DFT results

With PW91, we obtain for rock-salt AlN a calculated band gap of 4.4 eV. When AlN (phase not stated) is measured, the band gap is 6.2 eV (298 K, second group's measurement, ±0.1 eV, optical absorption).